Simulation summary

formula & system & functional & remark & result \\
\hline
InGaZnO$_4$ in the R3m structure with 11.1% Ge occupancy of the Zn positions (dopant density 1.4×10²¹ cm⁻³) & Ga/Zn layer-ordered crystal, periodic neutral dopants, pristine r2SCAN cell, no SOC & TASK on r2SCAN geometries & not checked against measurements & cell volume times rms matrix element of the dopant potential between conduction states separated by 0.73 Å⁻¹ and lying 1.51 eV from the band edge 79 eV Å³ \\
C-doped SiGe (F-43m, 3.7×10²⁰ cm⁻³, 1.56% of Ge sites substituted) & ordered alloy, periodically repeated neutral dopants, lattice constants fixed at the undoped r2SCAN values, no SOC & DFT-r2SCAN & not checked against measurements & cell volume times rms matrix element of the dopant potential between conduction states separated by 0.57 Å⁻¹ and lying 0.04 eV from the band edge 57 eV Å³ \\
SnO$_2$ (tetragonal, P42/mnm) with 3.12% F occupancy of the O site (1.7×10²¹ cm⁻³) & periodically repeated neutral dopants, lattice constants fixed at the undoped r2SCAN values, no SOC & TASK on r2SCAN geometries & not checked against measurements & cell volume times rms matrix element of the dopant potential between conduction states separated by 0.82 Å⁻¹ and lying 1.90 eV from the band edge 34 eV Å³ \\
InAs:Sn (F-43m, [Sn] = 1.1×10²¹ cm⁻³, 6.25% of the In sublattice) & ordered neutral dopants, r2SCAN+rVV10 lattice parameters of the pristine host, spin-orbit coupling neglected & DFT-r2SCAN & not checked against measurements & cell volume times rms matrix element of the dopant potential between conduction states separated by 1.03 Å⁻¹ and lying 1.19 eV from the band edge 82 eV Å³ \\
SnO2 (P42/mnm) with F on 2.08% of the O sites (1.1×10²¹ cm⁻³) & periodic array of neutral dopants, at the undoped r2SCAN lattice, no spin-orbit coupling & TASK on r2SCAN geometries & not checked against measurements & cell volume times rms matrix element of the dopant potential between conduction states separated by 0.65 Å⁻¹ and lying 1.50 eV from the band edge 37 eV Å³ \\
β-Ga2O3 (C2/m) with Zr on 2.5% of the Ga sites (9.5×10²⁰ cm⁻³) & periodic array of neutral dopants, site beside 6 O, at the undoped r2SCAN lattice, no spin-orbit coupling & TASK on r2SCAN geometries & not checked against measurements & cell volume times rms matrix element of the dopant potential between conduction states separated by 0.67 Å⁻¹ and lying 1.19 eV from the band edge 20 eV Å³ \\
N-doped SiGe (F-43m, 3.7×10²⁰ cm⁻³, 1.56% of Si sites substituted) & ordered alloy, periodically repeated neutral dopants, lattice constants fixed at the undoped r2SCAN values, no SOC & DFT-r2SCAN & not checked against measurements & cell volume times rms matrix element of the dopant potential between conduction states separated by 0.57 Å⁻¹ and lying 0.04 eV from the band edge 160 eV Å³ \\
SnO2 (P42/mnm) with F on 1.56% of the O sites (8.6×10²⁰ cm⁻³) & periodic array of neutral dopants, at the undoped r2SCAN lattice, no spin-orbit coupling & HSE06 on r2SCAN geometries & not checked against measurements & cell volume times rms matrix element of the dopant potential between conduction states separated by 0.66 Å⁻¹ and lying 1.28 eV from the band edge 55 eV Å³ \\
beta-Ga$_2$O$_3$ (C2/m) containing 3.2×10²¹ zirconium atoms per cubic centimeter in place of 8.33% of its gallium atoms & ordered array of neutral impurities, 6 nearest-neighbor O, pure host's r2SCAN lattice, spin-orbit coupling neglected & DFT-r2SCAN & not checked against measurements & cell volume times rms matrix element of the dopant potential between conduction states separated by 0.87 Å⁻¹ and lying 1.74 eV from the band edge 23 eV Å³ \\
C-doped SiGe (F-43m, 3.7×10²⁰ cm⁻³, 1.56% of Si sites substituted) & ordered alloy, periodically repeated neutral dopants, lattice constants fixed at the undoped r2SCAN values, no SOC & LAK on r2SCAN geometries & not checked against measurements & cell volume times rms matrix element of the dopant potential between conduction states separated by 0.57 Å⁻¹ and lying 0.04 eV from the band edge 10 eV Å³ \\
InAs:Te (F-43m, [Te] = 1.1×10²¹ cm⁻³, 6.25% of the As sublattice) & ordered neutral dopants, r2SCAN+rVV10 lattice parameters of the pristine host, spin-orbit coupling neglected & LAK on r2SCAN geometries & not checked against measurements & cell volume times rms matrix element of the dopant potential between conduction states separated by 1.03 Å⁻¹ and lying 1.19 eV from the band edge 16 eV Å³ \\
InGaZnO$_4$ in the R3m structure with 11.1% Ta occupancy of the In positions (dopant density 1.4×10²¹ cm⁻³) & Ga/Zn layer-ordered crystal, periodic neutral dopants, pristine r2SCAN cell, no SOC & TASK on r2SCAN geometries & not checked against measurements; its carriers are neither clearly free nor bound & cell volume times rms matrix element of the dopant potential between conduction states separated by 0.73 Å⁻¹ and lying 1.51 eV from the band edge 31 eV Å³ \\
P6_3mc ZnO with a substitutional In_Zn concentration of 8.8×10²⁰ cm⁻³ (2.08% of Zn sites) & periodically repeated neutral dopants, lattice constants fixed at the undoped r2SCAN values, no SOC & HSE06 on r2SCAN geometries & not checked against measurements & cell volume times rms matrix element of the dopant potential between conduction states separated by 0.60 Å⁻¹ and lying 1.05 eV from the band edge 130 eV Å³ \\
Sn-doped SiGe (F-43m, 8.7×10²⁰ cm⁻³, 3.7% of Si sites substituted) & ordered alloy, periodically repeated neutral dopants, lattice constants fixed at the undoped r2SCAN values, no SOC & TASK on r2SCAN geometries & not checked against measurements & cell volume times rms matrix element of the dopant potential between conduction states separated by 1.07 Å⁻¹ and lying 0.12 eV from the band edge 13 eV Å³ \\
P6_3mc GaN with a substitutional Si_Ga concentration of 9.2×10²⁰ cm⁻³ (2.08% of Ga sites) & periodically repeated neutral dopants, lattice constants fixed at the undoped r2SCAN values, no SOC & DFT-r2SCAN & not checked against measurements & cell volume times rms matrix element of the dopant potential between conduction states separated by 0.61 Å⁻¹ and lying 1.21 eV from the band edge 21 eV Å³ \\
beta-Ga$_2$O$_3$ (C2/m) containing 1.6×10²¹ molybdenum atoms per cubic centimeter in place of 4.17% of its gallium atoms & ordered array of neutral impurities, 6 nearest-neighbor O, pure host's r2SCAN lattice, spin-orbit coupling neglected & TASK on r2SCAN geometries & not checked against measurements & cell volume times rms matrix element of the dopant potential between conduction states separated by 0.67 Å⁻¹ and lying 1.21 eV from the band edge 50 eV Å³ \\